First-principles data

the (110) zinc-blende ZnSe surface [F-43m] (10.0 Å thick) was studied in r2SCAN meta-GGA, where its calculated smallest direct gap equals 2.320 eV. Experiment gives bulk ZnSe (F-43m) a band gap of 2.6 eV (300 K).

Within DFT (PBEsol), a sheet of WSe2 is found to have an ionization energy of 5.14 eV.